Calculated properties

free-standing slab model of the (010) surface of polar orthorhombic Pmn2_1 HfO2 containing 6 cation layers, 2 adsorbed H2O per face per 26 Å² surface unit cell, indices based on a 3.4 × 5.1 × 3.8 Å unit cell by r²SCAN+rVV10 (remark: not checked against measurements) -> average bond length in cation layer 1 from the surface (averaged over both surfaces) 2.145 angstrom, average bond length in cation layer 2 from the surface (averaged over both surfaces) 2.123 angstrom, average bond length in cation layer 3 from the surface (averaged over both surfaces) 2.127 angstrom
a free-standing (0001) film of 4 cation layers cut from hexagonal (P-3m1) La2O3, indexed on a 3.9 × 3.9 × 6.1 Å cell, 2×2 cell, with 1 NH3 taken up on each face per 53 Å² cell by r²SCAN+rVV10 (remark: not checked against measurements) -> average bond length in cation layer 1 from the surface (averaged over both surfaces) 2.452 angstrom, average bond length in cation layer 2 from the surface (averaged over both surfaces) 2.450 angstrom